Simulation summary

Nb4FeSi [P4/mcc] was studied in r2SCAN+rVV10, where its net magnetization equals 0.00 μ_B/atom.

A (101)-oriented surface of Cu$_{2}$SnTeSe$_{2}$ [Imm2] was studied in r²SCAN (remark: on the Cu2Sn side of (101), C next to Cu, O to Sn), where its DFT-r2SCAN reaction barrier for CO$_{2}$ dissociation starting from the free molecule and clean surface equals 2.234 eV, its final-state energy for CO$_{2}$ dissociation onto adjacent sites (r2SCAN) equals 2.11 eV and its E$_{TS}$(CO$_{2}$ dissociation, r²SCAN) equals 2.23 eV.

Within HSE, AgCdInPo$_{3}$ [Cm] is found to have a calculated electronic band gap of 0.00 eV.

Tl$_{3}$Co(NO$_{2}$)$_{6}$ (thallium cobaltinitrite) [Fm$\bar{3}$] was studied in HSE, where its calculated minimum direct band gap equals 2.82 eV and its calculated energy gap including spin-orbit interaction equals 2.36 eV.

Zr$_{3}$TiC$_{2}$ [R3m] was studied in r²SCAN, where its ΔH$_{f}$ equals -0.69 eV atom⁻¹.

Within r2SCAN+rVV10, a (001)-oriented surface of Sr$_{3}$Ge$_{2}$O$_{7}$ [P2$_{1}$/m] is found to have an E$_{surf}$ of 0.50 J m-2.

Within G₀W₀@r2SCAN, Ga$_{2}$MoO$_{6}$ [P4$_{2}$/mnm] (start: r²SCAN) is found to have a smallest direct energy gap from single-shot GW with r²SCAN orbitals and eigenvalues of 2.11 eV and an offset of the smallest direct gap above the band gap in G0W0 starting from r2SCAN of 0.00 eV.

Hf$_{2}$TaAlC$_{2}$ [P6$_{3}$/mmc] was studied in r²SCAN, where its shear modulus μ equals 130 GPa and its tensile modulus equals 315 GPa.